[r²SCAN] ScMnGe (P-62m), dilute S solute (remark: it replaces Ge): heat of solution at saturation = 1.41 eV, change of volume = -5.9 Å³ per solute atom
[r2SCAN with HSE06 band edges] ZnPtF6 (R-3), In on Zn's site, in the growth that favours it most (remark: further charges may be stable): formation energy with Fermi level at valence band top (charge +1) = -1.85 eV, formation energy with Fermi level at valence band top (charge 0) = 0.66 eV